Simulation summary

* Ti2RuBe (space group P4/mmm): r²SCAN density 6.28 g/cm³, energy above competing phases 53 meV/atom, cohesive energy 5.35 eV/atom, states at Fermi level 0.33 per eV per atom
* ThGeO (space group Pmmm), (130) surface plane: r²SCAN (remark: on (130), N next to Th, H to Ge and Th) barrier to splitting adsorbed NH3 in r2SCAN 0.74 eV, transition-state energy for splitting NH3 in r2SCAN -0.29 eV
* Ti$_2$TaPtC$_2$Bi (space group P2/m): r²SCAN volume 14.9 Å³/atom
* cubic Dy$_2$O$_3$: derived from HSE06, and from the study of self-trapping (r2SCAN, with the carrier's self-interaction removed), with any spin-orbit correction (remark: 4f levels left out) calculated band gap, with any spin-orbit shift, less the depth of the self-trapped hole's level 4.01 eV